[OFR2] AgAl3 (space group #194), same cell size and shape as RuAl3: density of states N(E) averaged over approximately EF ± 0.2 eV = 0.445 states/eV per atom
[rVV10] Co4Fe2MnPt2 (space group #156): density of states N(E) averaged over approximately EF ± 0.2 eV = 1.327 states/eV per atom, DOS spin polarization near EF = -37.82 %, largest on-site spin moment = 2.647 μB
[GGA-PBEsol] Zr2Si3Ge (space group Amm2): density of states N(E) averaged over approximately EF ± 0.2 eV = 0.232 states/eV per atom
[HSEsol+SOC] ZrCdAl2 (space group P4/mmm): density of states N(E) averaged over approximately EF ± 0.2 eV = 0.212 states/eV per atom, average Fermi velocity = 9.562 10⁵ m/s, G_Hill = 75.20 GPa, isotropic Young's modulus in the Voigt–Reuss–Hill (VRH) scheme = 183.4 GPa, elastic stiffness c11 = 205.0 GPa, elastic stiffness c12 = 69.33 GPa
[optB88-vdW] Ag3Sn5 (space group Pmmm) (remark: doubtful): density of states N(E) averaged over approximately EF ± 0.2 eV = 0.335 states/eV per atom
[r2SCAN+rVV10] Ru7Ir (space group P-6m2): density of states N(E) averaged over approximately EF ± 0.2 eV = 0.745 states/eV per atom
[LDA] Ni7Zr (space group #187), same cell size and shape as NbNi7: density of states N(E) averaged over approximately EF ± 0.2 eV = 1.580 states/eV per atom, DOS spin polarization near EF = -31.84 %, largest on-site spin moment = 0.223 μB
[PBEsol+SOC] CsCl-type MnPd, +1.2% isotropic strain within the (001) plane (remark: not the ground state): density of states N(E) averaged over approximately EF ± 0.2 eV = 0.513 states/eV per atom, largest on-site spin moment = 3.873 μB, maximum absolute local orbital moment = 0.027 μB; vs experimental value: unstrained MnPd (CuAuI type, P4/mmm): ordered moment 4.4 μB (for Mn, 298 K, neutron diffraction)
[AM05] Nb3Ru (space group Pm-3n), +1% uniaxial strain along [111]: density of states N(E) averaged over approximately EF ± 0.2 eV = 0.727 states/eV per atom
[LDA] Al2Co4CrNi (space group #166): density of states N(E) averaged over approximately EF ± 0.2 eV = 1.260 states/eV per atom, DOS spin polarization near EF = 19.73 %, largest on-site spin moment = 1.361 μB
[rev-vdW-DF2] PtTe4Ti (space group #10), 1.5 GPa: density of states N(E) averaged over approximately EF ± 0.2 eV = 0.641 states/eV per atom
[LAK] CuInPdZr (space group #216), same cell size and shape as TiPdCuIn: density of states N(E) averaged over approximately EF ± 0.2 eV = 0.347 states/eV per atom, average Fermi velocity = 4.900 10⁵ m/s